DFT results

PbSnSTe (C2/m) by HSE06 => calculated band gap 0.39 eV
In3Al2P3As2 (Imm2) by PET-MAD-S 1.6 (machine-learned potential) (remark: without LO-TO splitting) => highest zone-center phonon 422 cm-1
AlB2-type HfB2 (P6/mmm), -1.5% uniaxial strain along [11-20] by r2SCAN => calculated band gap 0.00 eV [experimental value: unstrained HfB2 (P6/mmm): band gap = 0 eV (a metal, no gap)]
HfInSe2 (R-3m) by SevenNet-l3i5 (machine-learned potential) => volume 27.4 Å³/atom
TaAu (P4/nmm), -2.4% uniaxial strain along [100] by r2SCAN => density of states within about 0.2 eV of the Fermi level 0.743 states/eV per atom, mean Fermi velocity 5.205 10⁵ m/s, uniaxial stress, positive in tension -5.204 GPa
WIn2PO8 (Cmmm) by HSE06 => formation energy -1.70 eV/atom
CdZn4Se4Te (Imm2), at 1 GPa by Stillinger-Weber (force field) (remark: without LO-TO splitting) => highest zone-center phonon 333 cm-1
ZnAl4P4S (R3m) by HSE06 (remark: without LO-TO splitting) => highest zone-center phonon 487 cm-1
MgCdSi2As4 (I-4) by PBEsol => volume 23.5 Å³/atom
Zr3Te2Se (R32) by vdW-DF3-opt2 => formation energy -1.08 eV/atom
WTaRu6 (P-6m2) by PET-MAD-S 1.6 (machine-learned potential) => bulk modulus 249 GPa
TaRu5Si4 (P4/mmm), -1.5% biaxial strain in the (110) plane by HSE06 => volume 12.7 Å³/atom